First-principles data

Ba1 Ga2 H2 (P-3m1) was studied in r²SCAN+rVV10, where its net magnetic moment μ equals 0.0 Bohr magnetons per atom.